Simulation summary

According to r2SCAN, AcPdSb [F-43m] has a first-step mass loss due to Sb release of 11.7 %.